Calculated properties

[HISS] Nb2TiMoC4 in I-4m2, no. 119, (100) surface plane, 11.0 Å film: electronic density of states near the Fermi level (within about 0.2 eV) = 0.288 states/eV per atom
[r2SCAN+D3(BJ)] Sc3AgAl3Ge2 in P-62m, no. 189: electronic density of states near the Fermi level (within about 0.2 eV) = 0.512 states/eV per atom
[DFT-PBEsol] Zr5C4 in R-3m, (10-11) surface, 11.5 Å film: electronic density of states near the Fermi level (within about 0.2 eV) = 0.613 states/eV per atom
[DFT-HSE06] BaPdGe3 in I4mm, no. 107: electronic density of states near the Fermi level (within about 0.2 eV) = 0.325 states/eV per atom
[DFT-HSE06] Y2SbTe in R-3m, no. 166: electronic density of states near the Fermi level (within about 0.2 eV) = 0.347 states/eV per atom, average band velocity magnitude at EF = 7.517 10⁵ m/s
[DFT-PBEsol] CaRhGeSi2 in I4mm, no. 107, (100) surface plane, 4.2 Å film (remark: doubtful): electronic density of states near the Fermi level (within about 0.2 eV) = 0.560 states/eV per atom
[DFT-PBEsol] ordered Ta0.5Nb0.5W2 in P-3m1, no. 164, (11-20) surface plane, 4.5 Å film: electronic density of states near the Fermi level (within about 0.2 eV) = 1.109 states/eV per atom
[DFT-PBEsol] W4Mo4Cr in Fmmm, no. 69, (100) surface plane, 8.8 Å film (remark: doubtful): electronic density of states near the Fermi level (within about 0.2 eV) = 0.798 states/eV per atom
[DFT-PBEsol] TaWSi4 in P4/mmm, no. 123, (110) surface plane, 9.1 Å film: electronic density of states near the Fermi level (within about 0.2 eV) = 0.635 states/eV per atom
[optPBE-vdW] Hf3Au2CuAl3 in P-62m, no. 189: electronic density of states near the Fermi level (within about 0.2 eV) = 0.386 states/eV per atom
[DFT (LDA)] ScRhCu2 in I4/mmm: electronic density of states near the Fermi level (within about 0.2 eV) = 0.285 states/eV per atom, average band velocity magnitude at EF = 4.723 10⁵ m/s, shear modulus (VRH average) = 73.60 GPa, modulus of elasticity (Hill average) = 193.6 GPa, second-order elastic constant C11 = 236.8 GPa, second-order elastic constant C12 = 166.7 GPa
[MS-PBEl] HfIr2In in I4/mmm, no. 139: electronic density of states near the Fermi level (within about 0.2 eV) = 0.219 states/eV per atom, average band velocity magnitude at EF = 8.902 10⁵ m/s
[r2SCAN+rVV10] Co2Ge (dicobalt germanide) in P4/nmm, no. 129, (001) surface plane, 11.7 Å film: electronic density of states near the Fermi level (within about 0.2 eV) = 0.758 states/eV per atom, electron spin polarization in an energy window around EF = -35.07 %, highest spin moment of any atom = 1.626 Bohr magnetons
[optB88-vdW] Y2PtIn in P4/mmm, no. 123, (110) surface plane, 10.0 Å film: electronic density of states near the Fermi level (within about 0.2 eV) = 0.693 states/eV per atom
[PBEsol+SOC] CoPdNi2 in I-4m2: electronic density of states near the Fermi level (within about 0.2 eV) = 1.247 states/eV per atom, highest spin moment of any atom = 1.801 Bohr magnetons, highest atom-resolved orbital moment mL in absolute value = 0.090 Bohr magnetons
[DFT-r2SCAN] Hf5AlPb2 in I4/mcm, no. 140, (101) surface plane, 9.8 Å film: electronic density of states near the Fermi level (within about 0.2 eV) = 0.907 states/eV per atom
[MS-B86bl] MoReS3Te in Pmn21, no. 31, nanosheet, 4 layers (remark: doubtful: the differences between the cells may be largely numerical noise or rounding): electronic density of states near the Fermi level (within about 0.2 eV) = 0.604 states/eV per atom
[r2SCAN+D3(BJ)+SOC] Mg4La2PtPd in Amm2, no. 38, (010) surface plane, 6.4 Å film: electronic density of states near the Fermi level (within about 0.2 eV) = 0.646 states/eV per atom
[DFT-HSE06] Pt4ZnAl3 in I4/mmm, no. 139, (100) surface plane, 8.0 Å film (remark: doubtful): electronic density of states near the Fermi level (within about 0.2 eV) = 0.193 states/eV per atom
[DFT (LDA)] Ni3Si4 in C2/m, no. 12, (001) surface plane, 4.5 Å film: electronic density of states near the Fermi level (within about 0.2 eV) = 0.620 states/eV per atom
[GAM] ThSi2 in P6/mmm, (11-20) surface, 12.3 Å film: electronic density of states near the Fermi level (within about 0.2 eV) = 0.672 states/eV per atom
[DFT-r2SCAN] NiAl12 in Im-3, no. 204, (001) surface plane, 7.5 Å film (remark: doubtful): electronic density of states near the Fermi level (within about 0.2 eV) = 0.357 states/eV per atom
[r2SCAN+rVV10] Ni2AgCu5 in Pmm2, (110) surface, 6.2 Å film: electronic density of states near the Fermi level (within about 0.2 eV) = 0.556 states/eV per atom
[DFT-HSE06] Sc2Co2Si in Immm, no. 71, (100) surface plane, 7.5 Å film: electronic density of states near the Fermi level (within about 0.2 eV) = 0.588 states/eV per atom